Simulation summary

| Compound | Symmetry | Theory | Formation energy from the elements [eV atom⁻¹] |
|---|---|---|---|
| NiPtBi2 | P-3m1 | r2SCAN+rVV10 | -0.14 |
| hexagonal Y2IrGa3 | P63/mmc, No. 194 | DFT (r2SCAN) | -0.83 |